Calculated properties

When a free-standing ZrO2 slab (parent phase: non-polar orthorhombic Pbcn, orientation: (100), cation layers: 6) (Miller indices referred to a 5.0 × 5.6 × 5.2 Å cell, 2 H2O adsorbed per 29 Å² surface cell on each side) is calculated with r2SCAN+rVV10 (remark: not checked against measurements; the Pbcn crystal isn't quite a minimum), the magnitude of the in-plane cation off-centering relative to the anions at the slab center is 0.091 Å and the abs. OOP polar displacement, cations vs. anions, film center is 0.000 Å.